DFT results

The niobium-nitrogen pair (Nb_Zr–N_O) in monoclinic ZrO₂ (charge +1, spin 1/2, on the O site with 3 Zr at a mean 2.09 Å, about C1 symmetry, nucleus: Nb with 6 O at 1.91 to 2.23 Å and 1 N at 2.02 Å, part of the defect, 2.02 Å from the atom with the most spin) was studied in DFT-HSE06 (remark: transition-metal guests' couplings missed their lab check; this charge is never the stable one), where its isotropic hyperfine parameter a(⁹³Nb) equals -46.1 MHz and its axial part (A∥ − A_iso)/2 of the niobium-93 hyperfine tensor equals -2.92 MHz.